Simulation summary

At the HSE06 level, the (100) surface of Ta8Sn [I4/mmm] (19.6 Å film) (remark: doubtful: it includes the strain energy of another functional's geometry) shows a surface energy of 3.17 J/m². According to vdW-DF-cx, the (101) surface of NiCu4 [I4/mmm] (7.4 Å film) (remark: doubtful: it includes the strain energy of another functional's geometry) has a surface energy of 2.59 J/m². According to SG4, an Ag2V3S6Te(10-10) slab [P-62m] (14.1 Å thick layer) (remark: doubtful: it includes the strain energy of another functional's geometry) has a surface energy of 1.09 J/m². At the HISS level, a Pd4Ag(010) slab [Immm] (7.8 Å thick layer) (remark: doubtful: it includes the strain energy of another functional's geometry) shows a surface energy of 1.32 J/m². According to SG4, a Zr2PdSi2(100) slab [Immm] (7.6 Å thick layer) (remark: doubtful: it includes the strain energy of another functional's geometry) has a surface energy of 2.41 J/m². At the PET-OMat-S (machine-learned potential) level, a Zr2Ti2C3(001) slab [C2/m] (15.8 Å thick layer) shows a surface energy of 1.65 J/m². According to r2SCAN+D4, a fluorite CaF2(311) slab (11.4 Å thick layer) has a surface energy of 1.19 J/m². Measurements on CaF2 (Fm-3m) find a surface energy of 0.45 J/m² (298 K). At the r2SCAN level, the (110) surface of MgAgSn [F-43m] (4.6 Å film) shows a surface energy of 0.79 J/m². According to HSE06, a Ta3W5(110) slab [P4/mmm] (6.8 Å thick layer) (remark: doubtful: it includes the strain energy of another functional's geometry) has a surface energy of 3.53 J/m². At the SevenNet-l3i5 (machine-learned potential) level, a V4Rh(010) slab [C2/m] (4.1 Å thick layer) shows a surface energy of 2.14 J/m². According to PBEsol, a MgRh2Si(001) slab [Cmcm] (17.5 Å thick layer) has a surface energy of 2.19 J/m². According to r2SCAN, a Ga3BN2P2(11-20) slab [P3m1] (6.7 Å thick layer) has a surface energy of 0.51 J/m². According to r2SCAN+SOC, a La2AgCu(100) slab [Pmn2_1] (9.4 Å thick layer) (remark: doubtful: it includes the strain energy of another functional's geometry) has a surface energy of 0.95 J/m². According to MACE-MPA-0 (machine-learned potential), the (110) surface of Sc4FeGa3 [P4/mmm] (9.1 Å film) has a surface energy of 1.30 J/m². According to MACE-MPA-0+D3(BJ) (machine-learned potential), the (010) surface of BiIn3Se6 [P21/m] (4.1 Å film) has a surface energy of 0.37 J/m². At the r2SCAN+rVV10 level, an YNi2CuGa4(11-20) slab [R-3m] (8.1 Å thick layer) shows a surface energy of 1.49 J/m².